r²SCAN with HSE06 band edges predicts that W3Al on an a-SiO2 substrate (remark: a learned potential made the glass; doubtful) has a p-type barrier height of 4.98 eV.
r²SCAN+rVV10 gives rock salt-type CaO(001) covered by Cu(001) (remark: this method failed a lab check: a work of adhesion's change between two substrates) a work of separation of 0.830 J m⁻², a work of adhesion (lesser of the work of separation and twice the metal surface energy) of 0.834 J m⁻² and a θc of 126 °.
r²SCAN+rVV10 with HSE06 band edges predicts that CaSb2O6(10-12) [P-31m] on top of Cu2ZnSnS4(100) [I-4] has an Ev(CaSb2O6) - Ev(Cu2ZnSnS4) of -2.98 eV and an Ec(CaSb2O6) - Ec(Cu2ZnSnS4) of 0.490 eV.
r²SCAN+rVV10 gives the Sb(0001)/1L InSe junction a work per unit area to rigidly separate the interface of 0.224 J m⁻², an equilibrium interlayer distance deq of 3.38 Å, a work function Φ of the contact of 4.51 eV and a ΔE_vac on adding the sheet of 0.0437 eV.
r²SCAN+rVV10 gives Al(111) [Fm-3m] on PtTe2(0001) [P-3m1] a work of separation of 0.790 J m⁻², a minimum interfacial distance of 2.77 Å and a ΔΦ (Al relative to PtTe2) of -0.415 eV.
r2SCAN meta-GGA gives rhombohedral Co2Sn3S3 (space group R-3, no. 148) a shear modulus of elasticity of 68 GPa and a Young's modulus of elasticity of 167 GPa.
r²SCAN+rVV10 predicts that Nb3B4(001) [Immm] on HfO2(100) [Pca2_1] (remark: this method failed a lab check: work of separation) has a work of separation of 2.55 J m⁻².
HSE06 with r²SCAN's spin-orbit shift gives 1L-BiTeI/1L-Mo0.5W0.5Te2 (remark: unreliable, as it has next to no gap) a calculated energy gap of Mo0.5W0.5Te2 of 1.29 eV and a calculated energy gap of BiTeI of 1.17 eV.
r²SCAN+rVV10 gives Li(110) [Im-3m] on PrH2(111) [Fm-3m] a work of separation of 0.944 J m⁻², a minimum interfacial distance of 1.85 Å and a ΔΦ (Li relative to PrH2) of 0.460 eV.
r²SCAN+rVV10 predicts that Ta(100) [Im-3m] on Sr3SiO(010) [Pnma] has a minimum interfacial distance of 1.93 Å and an interface dipole Δ of 2.09 eV.
r²SCAN+rVV10 with HSE06 band edges gives P-3m1 Ta2C(0001) on I-42m Cu2ZnGeSe4(101) (remark: this method failed a lab check: a barrier's change between two metals on one substrate) an n-type barrier height of -0.221 eV and a p-type barrier height of 1.02 eV.
r²SCAN with HSE06 band edges gives a Ni2Si/GaAs(100) Schottky junction (remark: this method failed a lab check: a barrier's change between two contacts on one III–V crystal; this method failed a lab check: a barrier's change between two nitrides or other such compounds on Si or Ge) an n-type barrier height of 0.704 eV and a p-type barrier height of 0.522 eV.
r²SCAN+rVV10 with HSE06 band edges predicts that 1L-GaSe/1L-In2Se3-oct has an Ec(GaSe) - Ec(In2Se3-oct) of 1.92 eV.
r²SCAN+rVV10 with HSE06 band edges gives Fm-3m Cu(111) on Cmce BaB2Se6(001) (remark: this method failed a lab check: a barrier's change between two metals on one substrate) an n-type barrier height of 0.950 eV and a p-type barrier height of 1.64 eV.
HSE06 with spin–orbit coupling predicts that the In0.5625Ga0.4375As0.8125P0.1875/InP interface on a (110) InP substrate has an Ec(InP) - Ec(In0.5625Ga0.4375As0.8125P0.1875) of 0.246 eV, an Ev(In0.5625Ga0.4375As0.8125P0.1875) - Ev(InP) of 0.391 eV, a calculated energy gap of In0.5625Ga0.4375As0.8125P0.1875 of 0.747 eV and a calculated energy gap of InP of 1.38 eV.
r²SCAN+rVV10 gives F-43m GaP(110) on P21/c TaON(100) a work of separation of 0.401 J m⁻², a minimum interfacial distance of 1.68 Å and an interface dipole Δ of -0.543 eV.
r²SCAN+rVV10 predicts that TbMg(100) [Pm-3m] on CsPbBr3(010) [Pnma] has a minimum interfacial distance of 2.76 Å and an interface dipole Δ of -2.16 eV.
r²SCAN+rVV10 with HSE06 band edges predicts that TiN(100) [Fm-3m] deposited on CuAlTe2(001) [I-42d] (remark: this method failed a lab check: a barrier's change between two metals on one substrate) has an n-type barrier height of 1.08 eV and a p-type barrier height of 1.03 eV.
r²SCAN+rVV10 predicts that Ag(111) [Fm-3m] on BeS(110) [F-43m] (remark: this method failed a lab check: work of separation) has a work of separation of 0.502 J m⁻².
r²SCAN+rVV10 with HSE06 band edges gives CuScO2(11-20) [P6_3/mmc] on top of CaS(100) [Fm-3m] an Ev(CuScO2) - Ev(CaS) of -0.0561 eV and an Ec(CuScO2) - Ec(CaS) of 0.201 eV.
r²SCAN+rVV10 predicts that Fm-3m TiN(100) on Ia-3 Sc2O3(100) has a minimum interfacial distance of 1.92 Å and an interface dipole Δ of 0.381 eV.
r²SCAN+rVV10 with HSE06 band edges gives I4/m XeIF7(112) on Fm-3m LiCl(100), fit 2 an Ev(XeIF7) - Ev(LiCl) of -1.79 eV and an Ec(XeIF7) - Ec(LiCl) of -4.99 eV.
r²SCAN+rVV10 predicts that P63/mmc Zr2InN(0001) on P6/mmm Li3N(11-20) (remark: this method failed a lab check: work of separation) has a work of separation of 2.85 J m⁻².
r²SCAN+rVV10 gives V3B2(201) [P4/mbm] on SnO2(100) [P4_2/mnm] (remark: this method failed a lab check: work of separation) a work of separation of 3.74 J m⁻².
r²SCAN+rVV10 gives Im-3 IrAs3(100) on I4/mmm Sr3Ti2O7(001) a work of separation of 0.795 J m⁻², a minimum interfacial distance of 1.85 Å and an interface dipole Δ of 3.60 eV.
r²SCAN with HSE06 band edges gives an Ag/BAs(001) Schottky junction (remark: this method failed a lab check: a barrier's change between two contacts on one III–V crystal; this method failed a lab check: a barrier's change between two nitrides or other such compounds on Si or Ge) an n-type barrier height of 1.50 eV and a p-type barrier height of 0.259 eV.
r²SCAN+rVV10 gives 1L-GeI2/1L-MoSe2 a binding energy Eb of 13.0 meV/Å², a van der Waals gap of 3.66 Å and an interface dipole Δ of -0.0635 eV.
r²SCAN+rVV10 with HSE06 band edges predicts that P63/mmc TiSe(10-10) on P21/c ZrO2(11-1) (remark: this method failed a lab check: a barrier's change between two metals on one substrate) has an n-type barrier height of 1.24 eV and a p-type barrier height of 3.96 eV.
r²SCAN+rVV10 gives ScSe(100) [Fm-3m] on CaPtF6(11-20) [R-3] a minimum interfacial distance of 1.90 Å and an interface dipole Δ of -3.18 eV.
a dielectric-dependent hybrid with spin–orbit coupling gives the β-AlGaO3/β-(Al0.75Ga0.25)2O3 interface on a (010) β-Al0.25Ga1.75O3 substrate an Ec(β-(Al0.75Ga0.25)2O3) - Ec(β-AlGaO3) of 0.391 eV, a calculated energy gap of β-AlGaO3 of 6.19 eV and a calculated energy gap of β-(Al0.75Ga0.25)2O3 of 6.71 eV.
r²SCAN+rVV10 gives PdCoO2(0001) [R-3m] on Hf3Ge2(100) [P4/mbm] a work of separation of 5.41 J m⁻², a minimum interfacial distance of 2.41 Å and a ΔΦ (PdCoO2 relative to Hf3Ge2) of 1.01 eV.
r²SCAN+rVV10 predicts that NiAl(110) [Pm-3m] on AgAlS2(103) [I-42d], fit 2 has a minimum interfacial distance of 2.24 Å and an interface dipole Δ of -1.01 eV.